[LDA] MoSiC₂ (space group P4̄m2), +2% biaxial strain in the (001) plane: V/N = 11.8 Å^3/atom